DFT results

[r²SCAN+D3(BJ)-ATM] β-Li3TaO4 in C2/c: formation energy = -2.75 eV per atom
[HSEsol] InZn2Hf3, slab cut parallel to the (101) plane, film thickness ca. 12 Å, Miller indices {301} referred to the underlying tetragonal lattice: computed band gap = 0.00 eV